{"compound": "a-Si3N4 slab terminated by NH2 (4.3 nm⁻²) and NH (4.3 nm⁻²)", "system": "reaction N-H* + IMe → N* and (IMe·H)* (IMe = 1,3-dimethylimidazol-2-ylidene), in-plane cell area 1.16 nm²", "method": "r2SCAN+rVV10", "remark": "one patch of a glass that a learned potential made; the slab has a lower form", "d_TS(H–C) of the bond formed in the reaction [angstrom]": 1.30, "N–H separation at the saddle point for the bond that breaks [angstrom]": 1.42, "lower bound on the saddle-point imaginary frequency [cm^-1]": 873, "ΔE_ZPE of the transition state with respect to the isolated reactants [eV]": -0.04}
{"compound": "bare W(110) surface", "system": "reaction C5H5* + H* → CpH (ligand's removal by adsorbed hydrogen; following CpH → C5H5* + H*), in-plane supercell area 1.13 nm²", "method": "r2SCAN+rVV10", "transition-state interatomic distance of the H–C bond made in the reaction [angstrom]": 1.46, "TS bond length r(H–W), shortest of 3 bonds broken in the reaction [angstrom]": 2.36, "length of the longest of 3 scissile H–W bonds in the TS geometry [angstrom]": 4.71, "TS bond length r(C–W), shortest of 9 bonds broken in the reaction [angstrom]": 2.14, "length of the longest of 9 scissile C–W bonds in the TS geometry [angstrom]": 3.65, "minimum possible magnitude of the imaginary frequency at the saddle point [cm^-1]": 925}
{"compound": "4H-polytype SiC(0001) otherwise covered by H", "system": "reaction H(g) + CH3* → CH4(g) (abstraction by a radical) at a surface Si atom, neighbouring Si site occupied by H, cell area 0.98 nm²", "method": "r2SCAN+rVV10", "transition-state interatomic distance of the H–C bond made in the reaction [angstrom]": 1.49, "transition-state interatomic distance of the Si–C bond broken in the reaction [angstrom]": 2.17, "minimum possible magnitude of the imaginary frequency at the saddle point [cm^-1]": 1263}
{"compound": "methylated amorphous SiO2 with 2.8 Si-CH3/nm² and 1.4 OH/nm² (model of SiOCH)", "system": "reaction O-H* + BuCCH → O-(BuCCH·H)* (BuCCH = 1-hexyne), in-plane cell area 1.45 nm²", "method": "r2SCAN+rVV10", "remark": "one patch of a glass that a learned potential made; the slab may have a lower form", "d_TS(H–C) of the bond formed in the reaction [angstrom]": 1.19, "d_TS(C–O) of the bond formed in the reaction [angstrom]": 2.27, "O–H separation at the saddle point for the bond that breaks [angstrom]": 1.53, "lower bound on the saddle-point imaginary frequency [cm^-1]": 1125, "ΔE_ZPE of the transition state with respect to the isolated reactants [eV]": -0.08}
{"compound": "monoclinic ZrO2(-111), hydroxylated (4.5 bridging OH per nm²)", "system": "reaction O-H* + Ru(EtCp)(NC4H4) → O-Ru(NC4H4)* + EtCpH (Ru(EtCp)(NC4H4) = (ethylcyclopentadienyl)(pyrrolyl)ruthenium), in-plane cell area 1.33 nm²", "method": "r2SCAN+rVV10", "d_TS(H–C) of the bond formed in the reaction [angstrom]": 1.27, "d_TS(Ru–O) of the bond formed in the reaction [angstrom]": 1.97, "O–H separation at the saddle point for the bond that breaks [angstrom]": 1.35, "lower bound on the saddle-point imaginary frequency [cm^-1]": 932}
{"compound": "hydroxyl-terminated β-Ga2O3(010), 5.8 terminal OH and 5.8 bridging OH per nm²", "system": "reaction O-H* + MgCp2 → O-Mg(C5H5)* + CpH (first ligand exchange), in-plane supercell area 1.37 nm²", "method": "r2SCAN+rVV10", "transition-state interatomic distance of the H–C bond made in the reaction [angstrom]": 1.43, "transition-state interatomic distance of the Mg–O bond made in the reaction [angstrom]": 2.79, "transition-state interatomic distance of the O–H bond broken in the reaction [angstrom]": 1.24, "TS bond length r(Mg–C), shortest of 5 bonds broken in the reaction [angstrom]": 2.58, "length of the longest of 5 scissile Mg–C bonds in the TS geometry [angstrom]": 4.00, "minimum possible magnitude of the imaginary frequency at the saddle point [cm^-1]": 1088}
{"compound": "otherwise adsorbate-free GaAs(110) surface", "system": "reaction AsH3(g) + CH3* → AsH2* + CH4(g) (exchange with a surface group; the molecule's H atom bonds to the surface group's C atom, and the rest of the molecule stays on the surface) at a surface Ga atom, neighbouring As site occupied by H, cell area 1.35 nm²", "method": "r2SCAN+rVV10", "transition-state interatomic distance of the H–C bond made in the reaction [angstrom]": 1.53, "transition-state interatomic distance of the As–H bond broken in the reaction [angstrom]": 1.82, "transition-state interatomic distance of the Ga–C bond broken in the reaction [angstrom]": 2.17, "minimum possible magnitude of the imaginary frequency at the saddle point [cm^-1]": 1204}
{"compound": "Cu2O(100) with 5.6 bridging OH per nm² (a model of copper's native oxide)", "system": "reaction O-H* + Ru(cymene)(chd) → O-Ru(chd)(cymene·H)* (Ru(cymene)(chd) = (1,3-cyclohexadiene)(p-cymene)ruthenium), 1.43 nm² cell", "method": "r2SCAN+rVV10", "d_TS(H–C) of the bond formed in the reaction [angstrom]": 1.29, "d_TS(Ru–O) of the bond formed in the reaction [angstrom]": 2.23, "O–H separation at the saddle point for the bond that breaks [angstrom]": 1.35, "lower bound on the saddle-point imaginary frequency [cm^-1]": 988}
{"compound": "amorphous HfO2 with 6.7×10¹⁴ OH/cm²", "system": "reaction O-H* + GaMe3 → O-GaMe2* + CH4 (GaMe3 = trimethylgallium), in-plane cell area 1.19 nm²", "method": "r2SCAN+rVV10", "remark": "one patch of a glass that a learned potential made", "d_TS(H–C) of the bond formed in the reaction [angstrom]": 1.38, "d_TS(Ga–O) of the bond formed in the reaction [angstrom]": 1.93, "O–H separation at the saddle point for the bond that breaks [angstrom]": 1.25, "Ga–C separation at the saddle point for the bond that breaks [angstrom]": 2.21, "lower bound on the saddle-point imaginary frequency [cm^-1]": 1040, "ΔE_ZPE of the transition state with respect to the isolated reactants [eV]": -0.02}
{"compound": "H-terminated Ge(100)-(2×1) with one H per dimer atom", "system": "reaction Ge-H* + AlMe3 → Ge-AlMe2* + CH4 (ligand exchange on a hydrogen-ended surface), in-plane supercell area 1.28 nm²", "method": "r2SCAN+rVV10", "transition-state interatomic distance of the H–C bond made in the reaction [angstrom]": 1.57, "transition-state interatomic distance of the Al–Ge bond made in the reaction [angstrom]": 2.73, "transition-state interatomic distance of the Ge–H bond broken in the reaction [angstrom]": 1.86, "transition-state interatomic distance of the Al–C bond broken in the reaction [angstrom]": 2.10, "minimum possible magnitude of the imaginary frequency at the saddle point [cm^-1]": 997}
{"compound": "Si(100)-(2×1), with one H on each dimer atom, carrying the product of Si-H* + RuCpEt(CO)2 → Si-RuEt(CO)2* + CpH", "system": "reaction RuEt(CO)2* + H2 → RuH(CO)2* + C2H6 (with further changes of bonds), in-plane cell area 1.18 nm²", "method": "r2SCAN+rVV10", "d_TS(H–C) of the bond formed in the reaction [angstrom]": 1.59, "d_TS(Ru–H) of the bond formed in the reaction [angstrom]": 1.72, "H-H separation in the transition state, bond broken in the reaction [angstrom]": 1.01, "Ru–C separation at the saddle point for the bond that breaks [angstrom]": 2.32, "lower bound on the saddle-point imaginary frequency [cm^-1]": 827, "ΔE_ZPE of the transition state with respect to the isolated reactants [eV]": 0.13}
{"compound": "bare Mo(110)", "system": "reaction Et* + H* → C2H6 (ligand's removal by adsorbed hydrogen; following C2H6 → Et* + H*), 1.12 nm² cell", "method": "r2SCAN+rVV10", "transition-state interatomic distance of the H–C bond made in the reaction [angstrom]": 1.51, "TS bond length r(H–Mo), shortest of 3 bonds broken in the reaction [angstrom]": 1.97, "length of the longest of 3 scissile H–Mo bonds in the TS geometry [angstrom]": 3.76, "TS bond length r(C–Mo), shortest of 4 bonds broken in the reaction [angstrom]": 2.56, "length of the longest of 4 scissile C–Mo bonds in the TS geometry [angstrom]": 3.54, "minimum possible magnitude of the imaginary frequency at the saddle point [cm^-1]": 944}
{"compound": "amorphous Ta2O5 with 4.7×10¹⁴ OH/cm²", "system": "reaction O-H* + hexyne → O-(hexyne·H)* (hexyne = 3-hexyne), in-plane cell area 1.27 nm²", "method": "r2SCAN+rVV10", "remark": "one patch of a glass that a learned potential made; the saddle may be that of another motion; the slab has a lower form", "d_TS(H–C) of the bond formed in the reaction [angstrom]": 1.12, "d_TS(C–O) of the bond formed in the reaction [angstrom]": 2.75, "O–H separation at the saddle point for the bond that breaks [angstrom]": 1.93, "lower bound on the saddle-point imaginary frequency [cm^-1]": 96, "ΔE_ZPE of the transition state with respect to the isolated reactants [eV]": 0.00}
{"compound": "amorphous Al2O3 with 7.2×10¹⁴ OH/cm²", "system": "reaction O-H* + Mo(MeCp)(CO)2(NO) → O-Mo(CO)2(NO)* + MeCpH (Mo(MeCp)(CO)2(NO) = dicarbonyl(methylcyclopentadienyl)(nitrosyl)molybdenum), in-plane cell area 1.11 nm²", "method": "r2SCAN+rVV10", "remark": "crowded by its periodic images; one patch of a glass that a learned potential made; the slab has a lower form", "d_TS(H–C) of the bond formed in the reaction [angstrom]": 1.27, "d_TS(Mo–O) of the bond formed in the reaction [angstrom]": 2.03, "O–H separation at the saddle point for the bond that breaks [angstrom]": 1.38, "lower bound on the saddle-point imaginary frequency [cm^-1]": 749}
{"compound": "a-InGaZnO4 surface, OH coverage 6.9 nm⁻²", "system": "reaction O-GaMe2* + H2O → O-GaMe(OH)* + CH4 (co-reactant's ligand exchange; following O-H* + GaMe3 → O-GaMe2* + CH4; the grafted Ga is bonded to two O of the surface), in-plane supercell area 1.16 nm²", "method": "r2SCAN+rVV10", "remark": "one patch of a glass that a learned potential made; other bonds change too", "transition-state interatomic distance of the H–C bond made in the reaction [angstrom]": 1.31, "transition-state interatomic distance of the Ga–O bond made in the reaction [angstrom]": 3.19, "transition-state interatomic distance of the O–H bond broken in the reaction [angstrom]": 1.35, "transition-state interatomic distance of the Ga–C bond broken in the reaction [angstrom]": 2.22, "minimum possible magnitude of the imaginary frequency at the saddle point [cm^-1]": 950}
{"compound": "hydroxylated anatase TiO2(001), with 4.7 terminal OH per nm²", "system": "reaction O-H* + InMe3 → O-InMe2* + CH4 (first ligand exchange), 1.28 nm² cell", "method": "r2SCAN+rVV10", "transition-state interatomic distance of the H–C bond made in the reaction [angstrom]": 1.52, "transition-state interatomic distance of the In–O bond made in the reaction [angstrom]": 2.30, "transition-state interatomic distance of the O–H bond broken in the reaction [angstrom]": 1.13, "transition-state interatomic distance of the In–C bond broken in the reaction [angstrom]": 2.35, "minimum possible magnitude of the imaginary frequency at the saddle point [cm^-1]": 588}
{"compound": "bare Ru(0001) surface", "system": "reaction C6H9* + H2O → hexyne + OH* at a full inhibitor layer of 3-hexyne (bound by hexyne → C6H9* + ½ H2; 3.2 per nm²), in-plane cell area 1.57 nm²", "method": "r2SCAN+rVV10", "d_TS(H–C) of the bond formed in the reaction [angstrom]": 1.51, "O–H separation at the saddle point for the bond that breaks [angstrom]": 1.18, "smallest of the 7 scissile carbon–ruthenium bond distances at the transition state [angstrom]": 2.08, "longest of the 7 scissile C–Ru bond lengths in the TS geometry [angstrom]": 2.33, "lower bound on the saddle-point imaginary frequency [cm^-1]": 1160, "ΔE_ZPE of the transition state with respect to the isolated reactants [eV]": -0.04}
{"compound": "hydroxylated MgO (111) surface carrying 13.1 bridging OH per square nanometre", "system": "reaction O-H* + MgCp2 → O-Mg(C5H5)* + CpH (first ligand exchange), in-plane supercell area 0.91 nm²", "method": "r2SCAN+rVV10", "remark": "crowded by its periodic images", "transition-state interatomic distance of the H–C bond made in the reaction [angstrom]": 1.32, "transition-state interatomic distance of the Mg–O bond made in the reaction [angstrom]": 1.97, "transition-state interatomic distance of the O–H bond broken in the reaction [angstrom]": 1.39, "TS bond length r(Mg–C), shortest of 5 bonds broken in the reaction [angstrom]": 2.96, "length of the longest of 5 scissile Mg–C bonds in the TS geometry [angstrom]": 3.68, "minimum possible magnitude of the imaginary frequency at the saddle point [cm^-1]": 823}
{"compound": "Mg-substituted GaN(0001) (one Mg at the closest equivalent top-layer position with no bond to the reaction site, surface otherwise H-covered)", "system": "reaction NH3(g) + CH3* → NH2* + CH4(g) (exchange with a surface group; the molecule's H atom bonds to the surface group's C atom, and the rest of the molecule stays on the surface) at a surface Ga atom, H on 3 of every 4 surface atoms, including a neighbouring Ga, 1.05 nm² slab cell", "method": "r2SCAN+rVV10", "remark": "other bonds change too; the surface rearranged as it relaxed", "transition-state interatomic distance of the H–C bond made in the reaction [angstrom]": 1.29, "transition-state interatomic distance of the N–H bond broken in the reaction [angstrom]": 1.51, "transition-state interatomic distance of the Ga–C bond broken in the reaction [angstrom]": 2.26, "minimum possible magnitude of the imaginary frequency at the saddle point [cm^-1]": 978}
{"compound": "clean TiN(100)", "system": "reaction C5H4N* + H2 → pyridine + H* at a full inhibitor layer of pyridine (bound by pyridine → C5H4N* + ½ H2; 4.5 per nm²), in-plane cell area 1.78 nm²", "method": "r2SCAN+rVV10", "d_TS(H–C) of the bond formed in the reaction [angstrom]": 1.44, "H-H separation in the transition state, bond broken in the reaction [angstrom]": 0.99, "C–Ti separation at the saddle point for the bond that breaks [angstrom]": 2.55, "N–Ti separation at the saddle point for the bond that breaks [angstrom]": 2.21, "lower bound on the saddle-point imaginary frequency [cm^-1]": 1031, "ΔE_ZPE of the transition state with respect to the isolated reactants [eV]": 0.07}
{"compound": "otherwise adsorbate-free AlAs(110) surface", "system": "reaction PH3(g) + CH3* → PH2* + CH4(g) (exchange with a surface group; the molecule's H atom bonds to the surface group's C atom, and the rest of the molecule stays on the surface) at a surface Al atom, neighbouring As site occupied by H, cell area 1.36 nm²", "method": "r2SCAN+rVV10", "transition-state interatomic distance of the H–C bond made in the reaction [angstrom]": 1.40, "transition-state interatomic distance of the P–H bond broken in the reaction [angstrom]": 1.79, "transition-state interatomic distance of the Al–C bond broken in the reaction [angstrom]": 2.11, "minimum possible magnitude of the imaginary frequency at the saddle point [cm^-1]": 1144}